Calculated properties

We ran r²SCAN on PdCo2AuIn6 (Pm) and found that its density of states within about 0.4 eV of the Fermi energy is 0.527 states/eV per atom. When WAs2 (C2/m) is calculated with r²SCAN, the density of states within about 0.4 eV of the Fermi energy is 0.379 states/eV per atom. When Ge substituting for Si (next to 6 Fe, 1 Ir and 6 Si) in Fe3IrSi4 (R3) (1 in 16) is calculated with HSE, the density of states within about 0.4 eV of the Fermi energy is 0.205 states/eV per atom, the spin polarization near the Fermi level is 5.82 %, the M_tot per cell is 19.75 μB and the highest spin moment of any atom is 2.102 μB. We ran SOGGA on Au_Pd in monoclinic SrPdIn₄ (P2₁/m) (site fraction 1/4) and found that its density of states within about 0.4 eV of the Fermi energy is 0.378 states/eV per atom. We ran GGA-PBEsol on Va_Rh⁰ in rhombohedral Ta₃V₃Rh₂ (R32) (32-atom supercell) and found that its density of states within about 0.4 eV of the Fermi energy is 0.994 states/eV per atom. We ran GGA-PBEsol on orthorhombic HfPdGe (Cmc2₁) and found that its density of states within about 0.4 eV of the Fermi energy is 0.260 states/eV per atom. When tetragonal Ti₂WGa₂ (P4/mbm) is calculated with GGA-PBEsol, the density of states within about 0.4 eV of the Fermi energy is 0.651 states/eV per atom. We ran MS-PBEl on v_Al⁰ in tetragonal AgCu₂Al (P4mm) (32-atom supercell) and found that its density of states within about 0.4 eV of the Fermi energy is 0.283 states/eV per atom. We ran HSE on In_Al (14-fold site) in tetragonal ScTiNi₄Al₂ (P4/mmm) (site fraction 1/8) and found that its density of states within about 0.4 eV of the Fermi energy is 0.436 states/eV per atom. When Zr4IrPt7Ag4 (C2) (far pair) is calculated with WC, the density of states within about 0.4 eV of the Fermi energy is 0.379 states/eV per atom. We ran vdW-DF on rock-salt TiC and found that its density of states within about 0.4 eV of the Fermi energy is 0.147 states/eV per atom. When v_Cu⁰ in tetragonal LaCu₂O₄ (I4₁/a) (28-atom supercell) is calculated with r2SCAN+D4, the density of states within about 0.4 eV of the Fermi energy is 0.182 states/eV per atom, the spin polarization near the Fermi level is 27.28 %, the M_tot per cell is 0.999 μB and the highest spin moment of any atom is 0.489 μB.